Within rev-vdW-DF2, surface-bound Al(N(CH$_{3}$)$_{2}$)3 on RuAl (110), Al/Ru-terminated is found to have a shortest bond from adsorbate Al to surface Ru of 2.66 Å, a shortest bond from adsorbate Al to surface Al of 2.73 Å, a shortest bond from adsorbate N to surface Ru of 2.27 Å, a shortest bond from adsorbate H to surface Ru of 2.00 Å, a longest Al-N bond length within the adsorbate of 1.93 Å and a longest C-N bond length within the adsorbate of 1.48 Å.